First-principles data

Within DFT-r2SCAN, the (31-1) surface of Y5Au2 in C2/c (remark: perhaps lowered by a distortion) is found to have a surface energy of 1.16 J/m^2.
The (332) surface plane of Th₂Pd in I4/mcm, no. 140 was studied in DFT-r2SCAN, where its surface energy equals 1.27 J/m^2.
The (101) surface plane of Tb₅S₇ in C2/m, no. 12 was studied in r²SCAN+rVV10, where its surface energy equals 0.87 J/m^2.
Within DFT-r2SCAN, the (110) surface of MgAg5Zn4 in P4/mmm is found to have a surface energy of 0.97 J/m^2.
The (102) surface plane of Li₂(OH)I in Pnma, no. 62 was studied in r²SCAN+rVV10, where its surface energy equals 0.31 J/m^2.
The (101) surface plane of YPd₂B₂C in I4/mmm, no. 139 was studied in DFT-r2SCAN, where its surface energy equals 1.64 J/m^2.
The (101̄) surface plane of Zr₄N in P2/m, no. 10 was studied in DFT-r2SCAN, where its surface energy equals 1.98 J/m^2.
Within DFT-PBEsol, the (100) surface plane of Sc₅Rh in C2/m, no. 12 is found to have a surface energy of 1.19 J/m^2.
The (100) surface plane of K₂Sb₄S₇ in C2/c, no. 15 was studied in r²SCAN+rVV10, where its surface energy equals 0.33 J/m^2.
Within DFT-r2SCAN, the (112̄3) surface plane of GaGeO₃ in P3̄1m, no. 162 is found to have a surface energy of 1.15 J/m^2.
The (0001) surface plane of Li₂SrAl₂Ge₂ in R3̄m, no. 166 was studied in DFT-r2SCAN, where its surface energy equals 0.91 J/m^2.
The (100) surface of Ta2Pd3Se8 in Pbam was studied in DFT-r2SCAN, where its surface energy equals 0.18 J/m^2.